At the r²SCAN level, NiP<sub>8</sub>W(0001) surface (P-31c) (remark: on (0001), with the saddle 0.69 eV below the gas) shows a r2SCAN E<sub>act</sub> for surface dissociation of H<sub>2</sub>S (gas-phase initial state) of 0.00 eV. According to r²SCAN, the (011) surface of orthorhombic PtSi (Pnma) (remark: on (011), with the saddle 0.36 eV below the gas) has a r2SCAN E<sub>act</sub> for surface dissociation of H<sub>2</sub>S (gas-phase initial state) of 0.00 eV. According to r²SCAN, the (301) surface of YPd8 (I4/mmm) (remark: on (301), with the saddle 0.70 eV below the gas) has a r2SCAN E<sub>act</sub> for surface dissociation of H<sub>2</sub>S (gas-phase initial state) of 0.00 eV. At the r²SCAN level, PtSc<sub>2</sub>Si(001) surface (Amm2) (remark: on the first side of (001), with the saddle 0.56 eV below the gas) shows a r2SCAN E<sub>act</sub> for surface dissociation of H<sub>2</sub>S (gas-phase initial state) of 0.00 eV.